At the transition-state theory with Eckart tunneling on PBE0-D3(BJ)//ωB97X-D3(BJ) level, the gas-phase ligand exchange Ir(acac)(CO)2 + SiCl4 → IrCl(CO)2 + SiCl3OC(CH3)(CHC(CH3)(O)) (acac: acetylacetonate) (remark: not checked against measurements) shows a log10 of the rate constant in cm³ molecule⁻¹ s⁻¹ (100 °C, high-pressure limit) of -29.0, a log10 of the rate constant in cm³ molecule⁻¹ s⁻¹ (200 °C, high-pressure limit) of -26.2, a log10 of the rate constant in cm³ molecule⁻¹ s⁻¹ (300 °C, high-pressure limit) of -24.3 and a log10 of the rate constant in cm³ molecule⁻¹ s⁻¹ (400 °C, high-pressure limit) of -23.0. According to transition-state theory with Eckart tunneling on PBE0-D3(BJ)//ωB97X-D3(BJ), the gas-phase ligand exchange Ru(C2H5)Cp(CO)2 + BH3 → RuHCp(CO)2 + BH2CH2CH3 (remark: not checked against measurements; part of the path wasn't followed, so the barrier may be higher) has a log10 of the rate constant in cm³ molecule⁻¹ s⁻¹ (100 °C, high-pressure limit) of -23.5, a log10 of the rate constant in cm³ molecule⁻¹ s⁻¹ (200 °C, high-pressure limit) of -21.4, a log10 of the rate constant in cm³ molecule⁻¹ s⁻¹ (300 °C, high-pressure limit) of -20.0 and a log10 of the rate constant in cm³ molecule⁻¹ s⁻¹ (400 °C, high-pressure limit) of -19.0. At the transition-state theory with Eckart tunneling on CCSD(T)//ωB97X-D3(BJ) level, ZrCl4 + SiH4 → Zr(SiH3)Cl3 + HCl (silylation, gas phase) (remark: not checked against measurements; its basis overbinds saddles with such heavy atoms, so the barrier is probably too low) shows a log10 of the rate constant in cm³ molecule⁻¹ s⁻¹ (100 °C, high-pressure limit) of -40.7, a log10 of the rate constant in cm³ molecule⁻¹ s⁻¹ (200 °C, high-pressure limit) of -34.6, a log10 of the rate constant in cm³ molecule⁻¹ s⁻¹ (300 °C, high-pressure limit) of -30.6 and a log10 of the rate constant in cm³ molecule⁻¹ s⁻¹ (400 °C, high-pressure limit) of -27.8. According to transition-state theory with Eckart tunneling on ωB97M-V//ωB97X-D3(BJ), the gas-phase oxidative-addition pathway from IrCl(CO)3 + HCl to IrHCl2(CO)3 (remark: this method missed its lab check on rates; may be far slower at low pressure) has a log10 of the rate constant in cm³ molecule⁻¹ s⁻¹ (100 °C, high-pressure limit) of -25.7, a log10 of the rate constant in cm³ molecule⁻¹ s⁻¹ (200 °C, high-pressure limit) of -23.1, a log10 of the rate constant in cm³ molecule⁻¹ s⁻¹ (300 °C, high-pressure limit) of -21.4 and a log10 of the rate constant in cm³ molecule⁻¹ s⁻¹ (400 °C, high-pressure limit) of -20.1.